{"formula": "unsupported (010) nanosheet comprising 6 cationic layers of orthorhombic Pca21-HfO2", "case": "polar axis c, 2×1 cell, bare, doped with 1 Al for Hf and 1 interstitial H per 53 Å² cell, dopants in the outermost cation layer at the face with the higher vacuum level before doping", "xc": "one-shot HSE06 on r2SCAN+rVV10 orbitals and geometries", "remark": "not checked against measurements", "solution energy (taking up corundum and H2O and giving off monoclinic HfO2) [eV per Al]": -1.003}
{"formula": "unsupported (010) nanosheet comprising 6 cationic layers of orthorhombic Pca21-ZrO2", "case": "polar c axis, 2×1 surface cell (54 Å²), unpassivated, 2 Al_Zr + 1 V_O per cell, Al in the surface cation layer", "xc": "r2SCAN on r2SCAN+rVV10 geometries", "remark": "not checked against measurements", "solution energy (taking up corundum and giving off monoclinic ZrO2) [eV per Al]": 0.187, "change on doping in the vacuum-level step (face near the dopants minus far face) [eV]": -0.56}
{"formula": "freestanding anatase-phase (I41/amd) TiO2 nanosheet with (101) faces and 6 cation layers", "case": "2×1 cell, bare, 1 Al on Ti sites and 1 F on O sites per 39 Å² cell, dopants in the second cation layer", "xc": "r2SCAN on r2SCAN+rVV10 geometries", "remark": "not checked against measurements", "solution energy (taking up corundum and HF and giving off rutile TiO2 and H2O) [eV per Al]": -0.443, "change on doping in the vacuum-level step (face near the dopants minus far face) [eV]": 0.07}